At the TASK on r²SCAN geometries level, P-4m2 Si₃Ge with 3.8×10²⁰ Bi atoms/cm³ occupying 1.04% of the Si positions (ordered alloy, periodic neutral dopants, site beside 2 Si and 2 Ge, undoped r2SCAN lattice, site symmetry mm2, no SOC) (remark: the same calculation in HSE06 missed its lab check; another form is close in energy, and other methods may prefer it; the sampled k-points may miss some valleys) shows a Fermi level above the valence band edge of 1.064 eV, an optical effective mass of the electrons of 0.451 m_e and a unscreened plasma energy of 1.07 eV.
At the HSE06 on r²SCAN geometries level, ZnO (hexagonal, P63mc) with 2.78% Bi occupancy on the Zn site (1.2×10²¹ cm⁻³) (periodically doped with neutral impurities, r2SCAN cell parameters from before doping, excluding SOC) (remark: this method missed its lab check) shows a Fermi level above the valence band edge of 3.673 eV, a rise of the absorption edge of 1.304 eV, an optical effective mass of the electrons of 0.486 m_e and a unscreened plasma energy of 1.83 eV.
According to HSE06 on r²SCAN geometries, bulk InSb (F-43m) in which 6.25% of the indium sites are occupied by tin (impurity density 9.0×10²⁰ cm⁻³) (periodic impurity array (q = 0), undoped r2SCAN+rVV10 latt. params., w/o SOC) (remark: this method missed its lab check; the sampled k-points may miss some valleys) has a Fermi level above the valence band edge of 1.246 eV and a rise of the absorption edge of 1.028 eV.
According to DFT (r2SCAN), ZnO (hexagonal, P63mc) with 6.25% P occupancy on the Zn site (2.6×10²¹ cm⁻³) (neutral dopant superlattice, lattice fixed at the undoped r2SCAN value, Cs site, without SOC) (remark: the same calculation in HSE06 missed its lab check; the Fermi level is uncertain) has a Fermi level above the valence band edge of 3.077 eV and a rise of the absorption edge of 2.074 eV.